Computed values

When unstrained Ga2O3 (β, C2/m) is measured, the band gap is 4.6 eV. GGA-PBE predicts that beta-Ga2O3 (space group C2/m, no. 12) (+3% biaxial strain in the (001) plane, other dimensions held) has a calculated energy band gap of 1.45 eV. GGA-PBEsol gives HfSi (space group Cmmm) (remark: without LO-TO splitting) a maximum zone-center phonon frequency (no LO-TO splitting) of 318 cm-1. SCAN gives Sc4GaN5 (space group R-3m) (on the lattice of Sc4InN5) a hole eff. mass (directional harmonic avg.) of 0.665 m₀. GGA-PBEsol predicts that orthorhombic Si2N2O (space group Imm2, no. 44) (remark: doubtful) has a hole eff. mass (directional harmonic avg.) of 2.266 m₀. GGA-PBEsol predicts that cubic ordered Ga0.25Al0.75N (space group P-43m, no. 215) (at 16 GPa) has an average volume per atom of 10.0 A^3/atom. Experimentally, CdS (ZnS type) has a formation enthalpy of -162 kJ/mol. GGA-PBE gives hexagonal CdS (space group P6_3mc, no. 186) a ΔE_f of -0.66 eV/atom. r²SCAN gives LaScTa2O8 (space group P2) (remark: doubtful) a hole eff. mass (directional harmonic avg.) of 4.923 m₀. PET-OMAD-S (machine-learned potential) predicts that trigonal ordered AlP0.5As0.5 (space group P3m1, no. 156) has a G_H of 37.78 GPa, a Young's modulus E in the Hill approximation of 96.89 GPa, a single-crystal elastic constant C11 of 130.2 GPa, a single-crystal elastic constant C12 of 55.09 GPa, a single-crystal elastic constant C13 of 37.25 GPa and a single-crystal elastic constant C33 of 147.9 GPa.